Calculated properties

DFT (PBEsol) run on Ta₂Ru₃Co₃ (P4̄m2), Ir_Co center (next to 4 Co, 4 Ru and 4 Ta), substituted fraction x = 1/12 finished: substitution energy E_sub = -0.61 eV
optB88-vdW run on LaCuO3 (R-3c), Bi substituting for Cu, 1 in 8 (remark: doubtful: it includes the strain energy of another functional's geometry) finished: substitution energy E_sub = 0.95 eV
r2SCAN+SOC run on ScPdGa₄ (P2₁/m), Si_Ga center (5-fold site), substituted fraction x = 1/16 (remark: doubtful: it includes the strain energy of another functional's geometry) finished: substitution energy E_sub = 0.41 eV
DFT-LDA run on CaMg₂Zn₉ (C2/m), Hg_Zn center (site 2 of 3), substituted fraction x = 1/27 (remark: doubtful: it includes the strain energy of another functional's geometry) finished: substitution energy E_sub = 0.13 eV